Computed values

the asymmetric 25.9° tilt grain boundary about [111], (-9 16 -7)/(-1 1 0) in fcc Ir
functional: LAK + Landauer transport
remark: the same calculation in r2SCAN missed its lab check
resistance-area product: 0.668 fΩ m²
mean electron reflection probability for incidence from the (-9 16 -7) grain: 56.4 %
mean electron reflection probability for incidence from the (-1 1 0) grain: 57.3 %
ballistic Landauer conductance per unit area: 0.8512 ×10¹⁵ S/m²